When a (100)-oriented monoclinic Al<sub>2</sub>GaN<sub>2</sub>As surface (P2<sub>1</sub>, no. 4) (15.5-Å-thick slab) is calculated with PBE, the average distance from each atom to its closest neighbor is 2.004 Å, the height difference between the highest and lowest nuclei in the film is 14.73 Å and the separation of the closest pair of atoms is 1.823 Å.
We ran LDA on a substitutional copper impurity at the nickel site (next to 4 Co, 4 Ni and 4 Pt) in tetragonal Ni<sub>3</sub>Pt<sub>2</sub>Co<sub>3</sub> (P-4m2, no. 115) (biaxial ε<sub>∥</sub> = +0.8% on (001), 8.33% Cu) and found that its a is 3.598 Å, its lattice constant c is 7.067 Å, its doped-site bond distance d<sub>avg</sub>, averaged over the 12 nearest neighbours is 2.552 Å and its relative change in mean atomic volume is 0.104 %.
We ran PBE+D3(BJ) on SrBiO2I (Cmcm) (remark: doubtful: it includes the strain energy of another functional's geometry) and found that its ΔH<sub>f</sub> is -2.01 eV atom⁻¹.
When WC-type NbN is calculated with PET-MAD-S 1.6 (machine-learned potential), the ΔH<sub>f</sub> is -1.37 eV atom⁻¹. As measured, NbN (phase not stated) has a formation enthalpy of -56.2 kcal/mol (298 K).